First-principles data

Crystal & System & Theory & Remark & Stable charge across the gap of Si [e] \\
\hline
phosphorus substituting for silicon with added hydrogen close to the interface between SiO2 and Si(001) & 2.7 Å deep in Si, measured from interface 1 & TASK & one site in one model; shallow levels aren't counted; includes a wider rearrangement of the stack & 0.00 \\